CaCO3 [P-1] by r²SCAN → energy above hull 7 meV/atom, cohesive energy 6.07 eV/atom, density 2.77 g/cm³; vs lab value: CaCO3 (R-3c): cohesive energy = 2850 kJ/mol (standard enthalpy of atomization); CaCO3 (trigonal (marble), R-3c): density = 2.71 g/cm³
β-Y2NCl3 by r²SCAN → electronic permittivity 3.70, ionic permittivity 4.53, refractive index 1.92, birefringence 0.146, reflectance below the gap 0.100, electronic polarisability 15.6 Å³ per formula unit